Simulation summary

compound  symmetry  system  functional  calculated bandgap [eV]  experimental value
Cd$_6$S$_3$Se$_5$Zn$_2$  Cm, No. 8  -  PBE  0.7  -
Ba$_2$BiSbZn  Ima2, No. 46  -  LDA (VWN)  0.2  -
SnHgSe2  Cm  sheet, 2 layers  r²SCAN+D3(BJ)  1.1  -
AlBr3  C2/m  sheet, 3 layers  HSE06@PBE  4.9  -
AsCu$_2$(100)  P4/nmm, No. 129  film 3.7 angstroms in thickness  r²SCAN+rVV10  0.0  -
FeBiI  Pmn21  (100) surface, 7.5 Å film  PBEsol  0.0  -
HfO$_4$Zr(100)  Pmmn, No. 59  film 7.2 angstroms in thickness  PBEsol  3.5  -
Si$_4$TiZr(110)  F222, No. 22  film 8.6 angstroms in thickness  RPBE  0.0  -
Cd$_3$S$_2$Se(010)  Imm2, No. 44  film 18.8 angstroms in thickness  HSE06@PBE  1.9  -
rock salt AlN(110)  -  film 21.5 angstroms in thickness  HSE06  2.5  bulk AlN (wurtzite, P63mc): band gap 6.23 eV (direct)
Sc2Se2Te  R-3m  sheet, 2 layers  HSE06  1.8  -
PbSSeSn(11-20)  R3m, No. 160  film 6.3 angstroms in thickness  PBE0@PBE  1.3  -